Simulation summary

AlLiS$_6$Si$_2$ (Fdd2) by HSE06 => calculated minimum direct band gap 4.13 eV
Pb3Se2Br2 (R-3m) by HSE06 => calculated minimum direct band gap 1.54 eV